Compound  Space group  Functional  net Bader charge of hydrogen [e]
perovskite H3LiNi  -  r²SCAN  -0.38
Li4Pt9H27 (lithium platinum hydride)  P6/mmm  r²SCAN  -0.14